First-principles data

compound & space group & case & theory & remark & change in rigid work of separation per Sc atom relative to the pure crystal [eV] & rigid-block cohesive strength estimated at the separation of maximum traction in r2SCAN [GPa] & relative change in cohesive strength vs. the pure crystal (estimated at the r2SCAN peak-stress separation) [%] \\
\hline
Cu & Fm-3m & (111) cleavage through a layer of substitutional Sc on Cu sites, 4.52 Sc per nm² or 1 per 4 primitive cells of the plane, neutral cell, cut between atomic planes 2.06 Å apart & RPBE on rescaled r2SCAN geometries & not checked against measurements & -0.16 & 15.8 & -8.8 \\